Computed values

tetragonal ZrTiPd in P4/mmm, #123 / optB86b-vdW / volume per atom: 17.8 A^3/atom